With RPBE, we obtain for Au-doped Cu Σ5 (310)[001] symmetric tilt grain boundary (fcc) (1 solute atom per 0.81 nm²) (remark: only its sign in r2SCAN was checked against measurements) a Rice-Wang change in the work of separation per solute atom (negative if embrittling) (solute left where the cleavage finds it) of 0.04 eV.
Calculations on platinum solute at the Σ9 (114)[1-10] coincidence-site-lattice symmetric tilt boundary in bcc molybdenum (1 solute atom per 0.84 nm²) with DFT-PBEsol (remark: only its sign in r2SCAN was checked against measurements) yield a Rice-Wang change in the work of separation per solute atom (negative if embrittling) (solute left where the cleavage finds it) of -0.31 eV.
Calculations on S at the symmetric [1-100] tilt grain boundary with (11-24) boundary plane in hcp Ru (1 solute atom per 0.65 nm²) with RPBE (remark: only its sign in r2SCAN was checked against measurements) yield a Rice-Wang change in the work of separation per solute atom (negative if embrittling) (solute at its most stable site on either fracture surface) of -2.43 eV.